DFT results

1. tantalum(100)/Y₃TaO₇(010) interface: r2SCAN+rVV10 (remark: this method failed a lab check: work of separation) work of separation (WoS) 1.35 J/m²
2. K₂PtS₂(011)/gallium arsenide (100) interface: r2SCAN+rVV10 work of separation (WoS) 0.657 J/m², shortest interatomic distance across the interface 2.52 angstrom, interface dipole potential step ΔV -2.65 eV